formula; case; theory; remark; initial mean Bader charge on lifted surface Si with 3 bonds to added Cl [e]; average Bader charge after modification on lifted surface Si bonded to 3 added Cl [e]
initially bare Si(111), with adatoms and rest atoms (2×2), after adsorbing 10.4 Cl per nm²; 1.53 nm² cell; r²SCAN+rVV10; a rebuilt layer, which a real surface needn't reach; 0.13; 2.22